Task: estimate the r2SCAN+rVV10 result for NaCl-type MgO with 4 Be substituted for Mg per 16 formula units ((111)-oriented film, -2% biaxial epitaxial strain, one SQS supercell, P1 symmetry, a_pc ≤ b_pc ≤ c_pc) (remark: not checked against measurements; for one orientation of the dopants; includes local shifts around the defects).
Answer: mean polar displacement of Mg along a 0.030 Å, mean polar displacement of Mg along b 0.041 Å, mean polar displacement of Mg along c 0.017 Å and ionic polarization from formal charges 37.3 μC/cm²

Q: What does DFT (LDA) give for rock-salt MgO with 1 Be for Mg in 16 formula units ((001) film clamped to the lattice of NbN, space group Cm, pseudocubic axes a ≤ b) (remark: not checked against measurements; includes local shifts around the defects)?
A: The mean polar displacement of Mg along a is 0.029 Å, the mean polar displacement of Mg along b is 0.029 Å, the mean polar displacement of Mg along c is 0.011 Å and the ionic polarization from formal charges is 13.9 μC/cm².

Task: estimate the r2SCAN+rVV10 result for NaCl-type MgO with 4 Sr substituted for Mg per 16 formula units (single quasirandom supercell with P1 symmetry at zero stress, pseudocubic axes a, b, c from shortest to longest) (remark: not checked against measurements; includes local shifts around the defects).
Answer: mean polar displacement of Mg along a 0.018 Å, mean polar displacement of Mg along b 0.032 Å and mean polar displacement of Mg along c 0.051 Å

Q: What does DFT (LDA) give for rock-salt MgO with 2 Be for Mg in 16 formula units (one quasi-random cell, (111) film at +2% biaxial strain, space group P1, pseudocubic axes a ≤ b ≤ c) (remark: not checked against measurements; includes local shifts around the defects)?
A: The mean polar displacement of Mg along a is 0.027 Å, the mean polar displacement of Mg along b is 0.028 Å, the mean polar displacement of Mg along c is 0.014 Å and the ionic polarization from formal charges is 20.4 μC/cm².

Task: estimate the r2SCAN+rVV10 result for NaCl-type MgO with 2 Be substituted for Mg per 16 formula units (one quasi-random cell, (001) film clamped to the lattice of NbN, space group P1, pseudocubic axes a ≤ b) (remark: not checked against measurements; includes local shifts around the defects).
Answer: mean polar displacement of Mg along a 0.040 Å, mean polar displacement of Mg along b 0.053 Å, mean polar displacement of Mg along c 0.015 Å and ionic polarization from formal charges 22.0 μC/cm²

Task: estimate the DFT (LDA) result for NaCl-type MgO with 2 Be substituted for Mg per 16 formula units (one quasi-random cell, (111) film clamped to the lattice of TiN, space group P1, pseudocubic axes a ≤ b ≤ c) (remark: not checked against measurements; includes local shifts around the defects).
Answer: mean polar displacement of Mg along a 0.026 Å, mean polar displacement of Mg along b 0.026 Å, mean polar displacement of Mg along c 0.011 Å and ionic polarization from formal charges 19.5 μC/cm²

Q: What does r2SCAN+rVV10 give for a (001)-oriented rock-salt MgO/BeO superlattice (3:1 cation-layer sequence, relaxed to zero stress, P21, a_pc ≤ b_pc) (remark: not checked against measurements; functionals give different space groups)?
A: The mean polar displacement of Mg along a is 0.000 Å, the mean polar displacement of Mg along b is 0.074 Å, the mean polar displacement of Mg along c is 0.000 Å and the ionic polarization from formal charges is 27.7 μC/cm².

Task: estimate the DFT (PBEsol) result for a (110)-oriented rock-salt MgO/BeO superlattice (1:1 cation-layer sequence, relaxed to zero stress, P21, a_pc ≤ b_pc) (remark: not checked against measurements; the rock-salt cell is probably only metastable).
Answer: mean polar displacement of Mg along a 0.160 Å, mean polar displacement of Mg along b 0.000 Å, mean polar displacement of Mg along c 0.000 Å and ionic polarization from formal charges 56.8 μC/cm²

Task: estimate the r2SCAN+rVV10 result for NaCl-type MgO with 8 Ca substituted for Mg per 16 formula units (single quasirandom supercell with P1 symmetry at zero stress, pseudocubic axes a, b, c from shortest to longest) (remark: not checked against measurements; includes local shifts around the defects).
Answer: mean polar displacement of Mg along a 0.011 Å, mean polar displacement of Mg along b 0.002 Å, mean polar displacement of Mg along c 0.004 Å and ionic polarization from formal charges 1.0 μC/cm²

Task: estimate the r2SCAN+rVV10 result for rock-salt MgO with 1 Be for Mg in 16 formula units ((111) film at -2% biaxial strain, space group Cm, pseudocubic axes a ≤ b ≤ c) (remark: not checked against measurements; includes local shifts around the defects).
Answer: mean polar displacement of Mg along a 0.015 Å, mean polar displacement of Mg along b 0.015 Å, mean polar displacement of Mg along c 0.015 Å and ionic polarization from formal charges 10.5 μC/cm²

Q: What does DFT (LDA) give for a (001)-oriented rock-salt MgO/BeO superlattice (5 and 1 cation planes in turn, stress-free, space group Pmc21, pseudocubic axes a ≤ b) (remark: not checked against measurements; functionals give different space groups)?
A: The mean polar displacement of Mg along a is 0.000 Å, the mean polar displacement of Mg along b is 0.051 Å, the mean polar displacement of Mg along c is 0.000 Å and the ionic polarization from formal charges is 17.7 μC/cm².

Q: What does DFT (PBEsol) give for rock-salt MgO with 2 Ba for Mg in 16 formula units (one quasi-random cell, stress-free, space group Fmm2, pseudocubic axes a ≤ b ≤ c) (remark: not checked against measurements; the rock-salt cell is partly reconstructed; includes local shifts around the defects)?
A: The mean polar displacement of Mg along a is 0.000 Å, the mean polar displacement of Mg along b is 0.214 Å, the mean polar displacement of Mg along c is 0.214 Å and the ionic polarization from formal charges is 45.9 μC/cm².